Computed values

monoclinic HfO2 in P21/c, gold interstitial defect, net spin 1 μB at charge 0 and 0 μB at charge -1 | DD-r2SCAN (remark: one charge is never the lowest (negative U); one vibration describes it poorly; the host also self-traps holes; such barriers missed their lab check, and real ones can be far lower) | Marcus barrier height for hole trapping at the defect with charge -1 1.13 eV
low quartz (SiO2), tin–vacancy complex (Sn_Si–V_O), net spin 1 μB at charge +1 and 0 μB at charge 0 | r2SCAN (remark: one charge is never the lowest (negative U); one vibration describes it poorly; from an extrapolated curve; such barriers missed their lab check, and real ones can be far lower) | Marcus barrier height for electron trapping at the defect with charge +1 1.56 eV | classical hole capture barrier at charge 0 from the configuration coordinate diagram 0.22 eV | Marcus barrier height for hole trapping at the defect with charge 0 0.12 eV
Si, vacancy–lithium complex (V_Si–Li_i), net spin 2 μB at charge +1 and 3 μB at charge 0 | HSE06 (remark: the spin is unsure; other motions may carry the capture; one vibration describes it poorly; such barriers missed their lab check, and real ones can be far lower) | Marcus barrier height for electron trapping at the defect with charge +1 0.86 eV
monoclinic Ga2O3, lithium incorporated on the gallium sublattice, on the Ga site with 4 O neighbours at a mean 1.84 Å, net spin 2 μB at charge 0 and 1 μB at charge -1 | DD-r2SCAN (remark: such barriers missed their lab check, and real ones can be far lower) | Marcus barrier height for electron trapping at the defect with charge 0 0.76 eV
zinc-blende InP in F-43m, vacancy of In, net spin 1 μB at charge -2 and 0 μB at charge -3 | r2SCAN (remark: from an extrapolated curve; such barriers missed their lab check, and real ones can be far lower) | Marcus barrier height for electron trapping at the defect with charge -2 0.01 eV | Marcus barrier height for hole trapping at the defect with charge -3 0.23 eV
β-Si3N4, titanium interstitial defect, net spin 3 μB at charge +1 and 2 μB at charge 0 | HSE06 (remark: one charge is never the lowest (negative U); the carrier changes its orbital on the way; such barriers missed their lab check, and real ones can be far lower) | Marcus barrier height for electron trapping at the defect with charge +1 0.01 eV
diamond-cubic Ge in Fd-3m, vacancy of Ge next to interstitial H, net spin 1 μB at charge -2 and 0 μB at charge -3 | DD-r2SCAN (remark: less sure for a partly filled level; such barriers missed their lab check, and real ones can be far lower) | Marcus barrier height for electron trapping at the defect with charge -2 0.02 eV | Marcus barrier height for hole trapping at the defect with charge -3 1.46 eV
4H-SiC in P63mc, interstitial B, net spin 0 μB at charge +3 and 1 μB at charge +2, in a metastable form at charge +3 | HISS (remark: such barriers missed their lab check, and real ones can be far lower) | Marcus barrier height for electron trapping at the defect with charge +3 1.88 eV | classical hole capture barrier at charge +2 from the configuration coordinate diagram 0.09 eV | Marcus barrier height for hole trapping at the defect with charge +2 0.10 eV
monoclinic ZrO2, rhenium incorporated on the zirconium sublattice, net spin 2 μB at charge -1 and 1 μB at charge -2, in a metastable form at charge -1 | r2SCAN (remark: one charge is never the lowest (negative U); the spin is unsure; from an extrapolated curve; such barriers missed their lab check, and real ones can be far lower) | Marcus barrier height for electron trapping at the defect with charge -1 0.12 eV
α-Al2O3 in R-3c, Os on Al's site, net spin 1 μB at charge -2 and 0 μB at charge -3 | HSE06 (remark: one charge is never the lowest (negative U); the carrier changes its orbital on the way; one vibration describes it poorly; from an extrapolated curve; such barriers missed their lab check, and real ones can be far lower) | Marcus barrier height for electron trapping at the defect with charge -2 0.26 eV | Marcus barrier height for hole trapping at the defect with charge -3 1.66 eV
wurtzite GaN in P63mc, interstitial Ni, net spin 1 μB at charge +1 and 0 μB at charge 0 | HSE06 (remark: such barriers missed their lab check, and real ones can be far lower) | Marcus barrier height for electron trapping at the defect with charge +1 0.00 eV | Marcus barrier height for hole trapping at the defect with charge 0 0.74 eV
Al1 N1, aluminum vacancy, net spin 2 μB at charge -1 and 1 μB at charge -2 | HSE06 (remark: the carrier changes its orbital on the way; such barriers missed their lab check, and real ones can be far lower) | Marcus barrier height for electron trapping at the defect with charge -1 2.35 eV | Marcus barrier height for hole trapping at the defect with charge -2 1.09 eV